Ba2LuO4 (space group I4/mmm) by DFT (r2SCAN) -> E_form -3.0 eV atom⁻¹
Na3MoO4 (space group Pmn2_1, orthorhombic) by r²SCAN+U (remark: the magnetic order is undecided) -> maximum on-site magnetic moment 0.44 μ_B, saturation magnetization 0.09 T, E(lowest non-FM order) − E(FM) 0.0 meV per magnetic atom
gallium niobate (space group I4_1md, tetragonal) by r²SCAN+U -> frequency of the highest optical mode at q = 0 neglecting LO–TO splitting 843 cm-1, ratio of strongest-line to total infrared intensity (I_max/I_tot) 26 %, maximum IR mode intensity 2341 km/mol per formula unit, total IR intensity per unit volume 139.88 km/mol per Å³
Zn3Al2Te6 (space group C2) by hybrid DFT (HSE06) -> calculated direct band gap 2.47 eV
Ti8O13 (space group R-3, rhombohedral) by DD-r²SCANH -> E_g^dir − E_g (DD-r2SCANH) 0.12 eV
V2Sb24O41 (space group P222, orthorhombic) by DFT (r2SCAN) -> average volume per atom 15 Å3/atom
Ca3(BO3)P (space group P6_3/mmc, hexagonal) by strained cells' levels (r²SCAN, without spin-orbit coupling) -> valence-band deformation potential 3.0 eV
defect chalcopyrite CdGa2Te4 (space group I-4), temperature: 300 by DFT (PBEsol) -> κ_L along the c axis at 300 K from the phonon BTE with PBEsol 3.06 W m-1 K-1
orthorhombic Ca3AsN by r²SCAN+rVV10 -> phononic thermal conductivity κ_ph parallel to the crystallographic a axis at 300 K from the BTE at the r2SCAN level 2.44 W m-1 K-1, κ_L along b at 300 K (r2SCAN, phonon BTE) 2.23 W m-1 K-1, r2SCAN BTE lattice thermal conductivity along c at 300 K 2.33 W m-1 K-1, Λ_50 at 300 K (phonon BTE, r2SCAN) 2.7 nm, lattice contribution to the thermal conductivity at 300 K (directional average, single isotope per element, r2SCAN + BTE) 2.37 W m-1 K-1, Γ_4ph/Γ_total of heat-carrying phonons at 300 K (r2SCAN, BTE) 13.8 %
ZnIn2SnP4 (space group I-42m, tetragonal) by AMSET without the carriers' screening of phonons (r²SCAN's bands fitted to HSE06's, with spin-orbit coupling) -> hole mobility at 600 K (AMSET) 62 cm2/V·s, (S²σ)_max for hole doping (AMSET, T = 600 K) 44.2 μW/(cm K²), Seebeck coefficient calculated with AMSET at 600 K and a hole concentration of 10¹⁹ cm⁻³ 421 μV K⁻¹, figure of merit zT at 600 K and optimal hole doping, using an assumed value of κ_l 1.12, hole drift mobility along the second-best axis at T = 600 K from AMSET 62 cm2/V·s, inverse hole lifetime due to polar phonons in the impurity-free crystal at 600 K 49.5 per ps
MgSnAsP (space group I2_12_12_1, orthorhombic) by Boltzmann equation in r²SCAN -> fraction of the phonon thermal conductivity carried by interband tunneling at 300 K (r2SCAN BTE) 0.58 %, max/min LTC anisotropy at 300 K (DFT-r2SCAN + BTE) 1.08, worst-direction phonon thermal conductivity k_ph at 300 K (Boltzmann transport, r2SCAN) 12.81 W m-1 K-1, average relative linewidth ⟨Γ/ω⟩ at 300 K from the r2SCAN phonon Boltzmann equation 0.79 %, directionally averaged lattice contribution to the thermal conductivity at 300 K (DFT, r2SCAN) 13.36 W m-1 K-1
CaNdMgTaO6 (space group Pc), (010) surface by DFT (r2SCAN) -> surface energy per unit area 1.4 J/m^2
Y4O4S3 (space group Amm2, orthorhombic) by GLLB-SC -> calculated offset of the lowest direct bandgap above the fundamental bandgap with the GLLB-SC functional 0.00 eV
Na2UO4 (space group Pbam), (110) surface by DFT (r2SCAN) -> surface energy per unit area 0.5 J/m^2
Ag2BeSiS4 (space group I-4) by Boltzmann equation in r²SCAN -> fraction of the phonon thermal conductivity carried by interband tunneling at 300 K (r2SCAN BTE) 13.63 %, max/min LTC anisotropy at 300 K (DFT-r2SCAN + BTE) 1.26, worst-direction phonon thermal conductivity k_ph at 300 K (Boltzmann transport, r2SCAN) 1.20 W m-1 K-1, average relative linewidth ⟨Γ/ω⟩ at 300 K from the r2SCAN phonon Boltzmann equation 3.65 %, mean κ_lat at T = 300 K obtained by solving the phonon Boltzmann equation with r2SCAN force constants 1.41 W m-1 K-1, average lattice thermal conductivity at 300 K for a grain size of 20 nm (r2SCAN) 0.927 W m-1 K-1
V2P (space group Pnma) by DFT (r2SCAN) -> E_form -0.9 eV atom⁻¹